Formula & Space group & System & measured & Functional & Theoretical band gap [eV] \\
\hline
C26H12Br4GaS14 & P21/m & -1.6% biaxial strain in the (001) plane & - & HSE06+D3(BJ) & 0.00 \\
La2SiO5 & C2/c & -3% biaxial strain in the (001) plane & La2SiO5 (P21/c): optical gap = 4.94 eV (undoped, indirect Tauc plot, diffuse reflectance) & HSE12s & 5.84 \\
ordered CoGa$_{0.8}$Al$_{0.2}$ & P4/mmm, no. 123 & +1.5% uniaxial strain along [110], other dimensions held & - & LDA & 0.00 \\
PtNiGe$_{2}$ & Pm, no. 6 & - & - & LAK & 0.00 \\
Y2S2Te & I4/mmm & on the lattice of Bi2S2Te & - & AM05 & 0.19 \\
NbMoRuCo & F$\bar{4}$3m, no. 216 & +2.4% uniaxial strain along [111] & - & r2SCAN & 0.00 \\
Hf$_{3}$Ru$_{4}$Zn & R$\bar{3}$m, no. 166 & +3% biaxial strain in the (0001) plane & - & HSE06 & 0.00 \\
MnRu & Pm$\bar{3}$m, no. 221 & on the lattice of MnFe & - & LDA & 0.00 \\
Fe$_{9}$Al$_{2}$Pt & P$\bar{3}$m1, no. 164 & - & - & HSE06 & 0.00 \\
WZn$_{7}$ & Fm$\bar{3}$m, no. 225 & - & - & HSE06 & 0.00 \\
ZnCdSeTe & P3m1 & - & - & evGW@r2SCAN & 2.09 \\
BaCa$_{2}$NP & P4/mmm, no. 123 & at 4.5 GPa & - & OFR2 & 0.00 \\